DFT results

1. rubidium manganese hydride Rb3MnH5 (space group I4/mcm): Meep, on r2SCAN with the gap of HSE06 wire-grid extinction ratio at 365 nm 0.0 dB, wire-grid transmittance at 365 nm 96 %
2. rubidium indium telluride RbInTe2 (space group I4/mcm), (211) surface plane: r2SCAN+rVV10 surface energy 0.35 J/m²